HSE06 ΔSCF predicts that a Ge atom (bonded to 2 Si at 2.33 to 2.35 Å, 1 Ge at 2.42 Å and 1 Sb at 2.60 Å; bonded to the added Sb; 1.9 Å into the Si0.75Ge0.25 from the Si0.75Ge0.25/SiO2 interface at the channel's lower face) at a Si dangling bond (backed by two Ge and one Si) with Sb in place of the Si (charge 0; 0.2 Å into the Si0.75Ge0.25 from the Si0.75Ge0.25/SiO2 interface at the channel's lower face) in a stack of HfO2/SiO2 on Si0.75Ge0.25(001) strained to Si (remark: atoms' shifts narrowly missed their lab check; one small model of the interface; the alloy is an ordered stand-in) has a ΔBE(Ge 2p) vs. the interior average of defect-free Si0.75Ge0.25 of -0.10 eV.
HSE06 ΔSCF predicts that a Ge atom (bonded to 2 Si at 2.40 to 2.55 Å and 1 Ge at 2.46 Å; 2.0 Å from the defect's centre; 6.3 Å into the Si0.5Ge0.5 from the interface) at a Ge vacancy (charge 0; 4.9 Å into the Si0.5Ge0.5 from the interface) in a stack of coherent Si0.5Ge0.5/Si(001) heterostructure with Si0.5Ge0.5 strained to the substrate (remark: atoms' shifts narrowly missed their lab check; one small model of the interface) has a ΔBE(Ge 2p) vs. the interior average of defect-free Si0.5Ge0.5 of -0.05 eV.
HSE06 ΔSCF predicts that a Ge atom (bonded to 1 O at 1.79 Å and 3 Ge at 2.44 to 2.67 Å; 1.6 Å from the defect's centre; 1.5 Å into the Ge from the interface) at an O vacancy (charge 0; 0.9 Å into the Ge from the interface) in a stack of GeO2 on Ge(001) (remark: atoms' shifts narrowly missed their lab check; one small model of the interface) has a Ge 2p core-level shift relative to the same atom in the defect-free structure of -0.32 eV.
HSE06 ΔSCF on r2SCAN geometries predicts that an Al–Ge defect pair (Al_Zr–Ge_Zr) in monoclinic O2Zr (P2_1/c) (charge -3, atom: Ge with 3 O at 1.97 to 2.02 Å, part of the defect) (remark: such values missed their lab check) has a Ge 2p XPS chemical shift vs. Ge on the Zr site (q = 0) of -2.23 eV.